formula  system  theory  remark  surface excess stress per side of the slab, parallel to the 7.18 Å cell axis (negative if compressive) [N/m]  surface excess stress per side of the slab, at right angles to the 7.18 Å cell axis (negative if compressive) [N/m]  magnitude of the excess shear force per unit length per face along the 7.18 Å cell edge [N/m]
freestanding ZrO<sub>2</sub> membrane with (111) faces and 5 cation layers, derived from the cubic Fm-3m polymorph  with 2 H2O taken up on each face per 45 Å² cell  r2SCAN+rVV10  not checked against measurements; the film left that phase as it relaxed, and what it became depends on the search  3.26  2.42  0.00